Calculated properties

α-Al2O3, indium incorporated on the aluminum sublattice (In(Al)), charge +1, spin 1/2, about C1 symmetry, nucleus: Al with 6 O at 1.82 to 1.96 Å, 1.95 Å from the atom with the most spin
functional: HSE06 hybrid DFT
remark: the sign means little, as η is near 1
²⁷Al nuclear quadrupole coupling constant (NQCC): 4.00 MHz
EFG asymmetry parameter η: 0.97

aluminum nitride (AlN), carbon interstitial (C(i)), charge 0, spin 1, about Cs symmetry, nucleus: Al with 3 N at 1.86 to 1.87 Å and 1 C at 1.91 Å, 1.91 Å from the atom with the most spin, mean of 2 alike
functional: PBEsol on HSE06 geometries
remark: the ground state is unsure
²⁷Al nuclear quadrupole coupling constant (NQCC): 5.41 MHz
spin-up minus spin-down electron count in the atom's Voronoi cell: 0.083 electrons